{"compound": "Ta5WAu2", "space_group": "P-4m2", "method": "EAM (force field)", "volume per atom [Å3/atom]": 19}
{"compound": "PdZrWSe6", "system": "As substituting for Se (site 4 of 6) in a sheet, 1 in 18", "method": "r2SCAN+SOC", "electronic density of states near the Fermi level (within about 0.4 eV) [states/eV per atom]": 0.260}
{"compound": "vacancy-ordered double perovskite Rb2HfCl6", "system": "Te at the Hf position (TeHf), substitution level 1/4", "method": "HSE06", "calculated largest energy gap near the Fermi level [eV]": 4.118, "calculated E_LUMO − E_HOMO [eV]": 4.118}
{"compound": "CsScHgF6", "space_group": "P312", "system": "neutral F interstitial, 27-atom cell, from the pure elements", "method": "PBEsol", "formation energy [eV]": 0.3}
{"compound": "MnFe3Ni4", "space_group": "P2/m", "method": "PBEsol", "electronic density of states near the Fermi level (within about 0.4 eV) [states/eV per atom]": 1.059, "degree of spin polarisation around E_F [%]": 7.47, "largest single-site spin moment (m_max) [μ_B]": 2.540}
{"compound": "In7AlP6As2", "space_group": "R3m", "system": "neutral In vacancy (site 6 of 7), 48-atom cell, from the pure elements", "method": "r²SCAN", "formation energy [eV]": 3.5}
{"compound": "Cd3Zn5S6Te2", "space_group": "P3m1", "method": "r²SCAN", "calculated largest energy gap near the Fermi level [eV]": 0.733, "calculated E_LUMO − E_HOMO [eV]": 0.733}
{"compound": "BaIrO5", "space_group": "P-1", "system": "Ru at the Ir position (RuIr), substitution level 1/4", "method": "r²SCAN", "electronic density of states near the Fermi level (within about 0.4 eV) [states/eV per atom]": 0.469}
{"compound": "RbLi2F3", "space_group": "I4/mmm", "system": "(100) slab, 5.8 Å thick film", "method": "WC", "remark": "doubtful: it includes the strain energy of another functional's geometry", "surface energy σ [J/m^2]": 0.4}
{"compound": "BaPdGe", "space_group": "P2_13", "method": "HSE06", "calculated bandgap energy [eV]": 0.0}
{"compound": "RhGeTe", "space_group": "Pbca", "system": "Bi at the Te position (BiTe), substitution level 1/8", "method": "AM05+SOC", "remark": "doubtful: it includes the strain energy of another functional's geometry", "energy of substitution [eV]": 1.0}
{"compound": "SiC", "system": "P at the Si position (PSi) in a sheet, 2.78% P doping", "method": "PBEsol", "electron affinity [eV]": 2.9}
{"compound": "PdPtGe", "space_group": "P4/nmm", "system": "(100) slab, 3.8 Å thick film", "method": "PBEsol", "remark": "doubtful", "electronic density of states near the Fermi level (within about 0.2 eV) [states/eV per atom]": 0.424}
{"compound": "NbIrCuAl", "space_group": "F-43m", "system": "Sn at the Al position (SnAl), substitution level 1/8", "method": "HSE06", "remark": "doubtful: it includes the strain energy of another functional's geometry", "energy of substitution [eV]": 1.7}
{"compound": "LiSrP", "space_group": "P-6m2", "system": "Bi substituting for Sr, 1 in 8", "method": "r²SCAN", "remark": "doubtful: the result may have an error that comes from the set-up or the analysis", "⟨d⟩ from the doped site to its 12 NNs [Å]": 3.239}
{"compound": "SrPd6Sb4", "space_group": "P-6m2", "system": "neutral Pd antisite on the Sb site (PdSb) (9-fold site), 33-site supercell", "method": "PBEsol", "electronic density of states near the Fermi level (within about 0.4 eV) [states/eV per atom]": 0.535}